Computed values

We ran LDA on tetragonal TaN (tantalum nitride) (I41md) and found that its hole mass (harmonic mean over directions) is 0.170 m_e.